Cd$_{2}$Fe$_{3}$O$_{8}$ (No. 5), 57Fe Mössbauer spectrum by DFT-r2SCAN -> mean isomer shift δ (vs. α-Fe) 0.10 mm/s
Sc4Fe7Ge6 (Im-3m), 57Fe Mössbauer spectrum by DFT-r2SCAN -> mean isomer shift δ (vs. α-Fe) 0.18 mm/s